a-SiO2 (free OH areal density 1.4 nm⁻²), one impact of a neutral 25 eV Xe atom, incidence along the surface normal, lateral distance 0.34 Å to the O atom 0.6 Å below the top and 1.46 Å to the Si atom 1.2 Å below the top, slab temperature 0 K | RPBE on r²SCAN geometries (remark: not checked against measurements; a longer run might end differently; one trajectory, not a mean; a learned potential made the glass) | lasting energy change (of the relaxed slab holding the Xe and whatever left it, at rest, over the untouched slab and the free projectile): 0.33 eV
bare Si(100), with buckled dimers (p(2×2)), one impact of a neutral 15 eV Ar atom, incident along the normal, aimed at a point 0.1 Å from the highest Si atom, on a line that passes 0.10 Å from Si at the top and 1.82 Å from Si 1.4 Å below the top, slab at 0 K | r²SCAN+rVV10 on r²SCAN geometries (remark: not checked against measurements; not converged with the k-mesh; one trajectory, not a mean) | lasting energy change (of the relaxed slab and whatever left it, at rest, over the untouched slab and the free projectile): 1.12 eV
reconstructed variant of F-bearing amorphous Al2O3, one impact of a neutral 35 eV Ar atom, incidence angle 0° from the normal, aiming point displaced 0.1 Å from the centre of the widest gap between the outermost atoms, closest approach of the incident line 0.39 Å to Al 1.4 Å down and 1.55 Å to O 0.9 Å down from the top, substrate temperature 0 K | r2SCAN (remark: not checked against measurements; one trajectory, not a mean; a learned potential made the glass) | lasting energy change (of the relaxed slab and whatever left it, at rest, over the untouched slab and the free projectile): 4.67 eV
(2×1) O overlayer of 0.5 ML coverage on Mo(110), O in threefold hollows, one impact of a neutral 25 eV Xe atom, incident along the normal, on a line that passes 0.97 Å from Mo 0.1 Å below the top and 1.70 Å from Mo at the top, slab at 0 K | r²SCAN+rVV10 on r²SCAN geometries (remark: not checked against measurements; one trajectory, not a mean) | lasting energy change (of the relaxed slab and whatever left it, at rest, over the untouched slab and the free projectile): 0.59 eV